{"compound": "Ga2AgY3", "space_group": "P4/mmm, no. 123", "method": "r²SCAN+D3(BJ)", "heat of formation [eV atom⁻¹]": -0.57}
{"compound": "In3PAsSb", "space_group": "Imm2, no. 44", "method": "PET-MAD-S 1.6 (machine-learned potential)", "heat of formation [eV atom⁻¹]": -0.30}
{"compound": "wakefieldite (yttrium orthovanadate)", "method": "r²SCAN", "heat of formation [eV atom⁻¹]": -3.34}
{"compound": "Al2GaHf", "space_group": "I4/mmm, no. 139", "method": "SCAN", "heat of formation [eV atom⁻¹]": -0.47}